Computed values

* NbPd$_3$/SiGe (001): r²SCAN with HSE06 band edges (remark: this method failed its lab check) Schottky barrier height for electrons 0.61 eV, Schottky barrier height for holes 0.42 eV